[HSE06] interstitial O2 in low-density a-InGaZnO4 (5.24 g/cm³), mean over near-void sites (remark: a learned potential made the glass; not checked against measurements, and a related check on crystals missed): effective two-electron correlation energy (U_eff) = -0.08 eV